DFT results

HSE predicts that NaLi3B2F10 (C2/m) has a calculated band gap of 9.58 eV.
PBEsol+D3 predicts that PbHgSe (No. 156) (fixed HgSnSe cell) has a calculated band gap of 0.00 eV.
rev-vdW-DF2 predicts that Ir4NiSi2 (R-3m) (+4.5% biaxial strain in the (0001) plane) has a calculated band gap of 0.00 eV.
HSE predicts that Ga$_{2}$CuLiS$_{4}$ (No. 82) has a calculated band gap of 2.95 eV.
rev-vdW-DF2 predicts that 1T-hafnium disulfide (at a pressure of 6 GPa) has a calculated band gap of 0.31 eV. Experimentally, HfS2 (P-3m1) at ambient pressure has a band gap of 1.9 eV.
mBJ predicts that Al$_{3}$InSb$_{2}$As$_{2}$ (No. 8) has a calculated band gap of 0.59 eV.
optPBE-vdW gives GaCuTi$_{4}$N$_{2}$ (No. 187) a calculated band gap of 0.00 eV.
DFT-LDA predicts that RuNbP (No. 216) (remark: doubtful: the gap is so narrow that the bands may be crossed or inverted) has a calculated band gap of 0.12 eV.